Simulation summary

| crystal | symmetry | theory | result | experiment |
|---|---|---|---|---|
| chromium triiodide | #193 | r²SCAN+rVV10 | theoretical density 5.09 g cm⁻³; energy relative to the most stable decomposition products 32 meV atom⁻¹; cohesive energy 2.64 eV/atom | CrI3 (hexagonal): density 5.32 g/cm³; CrI3 (phase not stated): cohesive energy 2.39 eV per atom (heats of formation) |
| K2Ti2O5·2H2O | #12 | r²SCAN+rVV10 | theoretical density 2.73 g cm⁻³; energy relative to the most stable decomposition products 5 meV atom⁻¹; cohesive energy 4.95 eV/atom | - |
| Sr6Si2NH | #83 | r²SCAN | theoretical density 3.65 g cm⁻³; energy relative to the most stable decomposition products 47 meV atom⁻¹; cohesive energy 3.28 eV/atom | - |
| HfAuGa | #186 | r²SCAN | theoretical density 13.57 g cm⁻³; energy relative to the most stable decomposition products -36 meV atom⁻¹; cohesive energy 4.81 eV/atom; electronic DOS g(EF) 0.25 per eV per atom | - |
| Ca2AgSi3 | #69 | r²SCAN | theoretical density 3.51 g cm⁻³; energy relative to the most stable decomposition products -78 meV atom⁻¹; cohesive energy 4.02 eV/atom; electronic DOS g(EF) 0.13 per eV per atom | - |
| AlRhO3 | C2/m | r²SCAN | theoretical density 5.60 g cm⁻³; energy relative to the most stable decomposition products 72 meV atom⁻¹; cohesive energy 5.54 eV/atom | - |
| Li2RhH3 | #71 | GGA-PBEsol | theoretical density 4.34 g cm⁻³; electronic DOS g(EF) 0.14 per eV per atom | - |
| NiZrSe2 | #156 | r²SCAN | theoretical density 5.61 g cm⁻³; cohesive energy 4.94 eV/atom | - |
| AgO2 | #131 | r²SCAN | theoretical density 4.95 g cm⁻³; energy relative to the most stable decomposition products 185 meV atom⁻¹; cohesive energy 2.78 eV/atom; electronic DOS g(EF) 0.20 per eV per atom | - |
| cristobalite-type boron phosphate | #82 | r²SCAN | theoretical density 2.79 g cm⁻³; energy relative to the most stable decomposition products -185 meV atom⁻¹; cohesive energy 5.97 eV/atom | density 2.807 g/cm³ (tetragonal, X-ray density, hydrothermally grown) |
| CeMg2Si2-type BaPd2As2 | - | r²SCAN+rVV10 | theoretical density 7.62 g cm⁻³; energy relative to the most stable decomposition products 12 meV atom⁻¹; cohesive energy 4.30 eV/atom; electronic DOS g(EF) 0.28 per eV per atom | - |
| Ti2SnAs | #187 | r²SCAN | theoretical density 6.11 g cm⁻³; energy relative to the most stable decomposition products 151 meV atom⁻¹; cohesive energy 4.46 eV/atom; electronic DOS g(EF) 1.00 per eV per atom | - |
| SrPd2Ga | #166 | GGA-PBEsol | theoretical density 7.18 g cm⁻³; electronic DOS g(EF) 0.49 per eV per atom | - |
| tungsten dioxide | #194 | r²SCAN+U | theoretical density 9.95 g cm⁻³; energy relative to the most stable decomposition products 163 meV atom⁻¹ | WO2 (P21/c): density 10.8 g/cm³ |
| Ag13OsO6 | #226 | r²SCAN | theoretical density 9.75 g cm⁻³; energy relative to the most stable decomposition products -22 meV atom⁻¹; cohesive energy 3.45 eV/atom; electronic DOS g(EF) 0.26 per eV per atom | - |
| SnF2 | Fm-3m | r²SCAN | theoretical density 5.27 g cm⁻³; energy relative to the most stable decomposition products 143 meV atom⁻¹; cohesive energy 3.93 eV/atom | SnF2 (C2/c): cohesive energy 3.81 eV per atom (heats of formation); SnF2 (monoclinic, C2/c): density 4.87 g/cm³ (293 K) |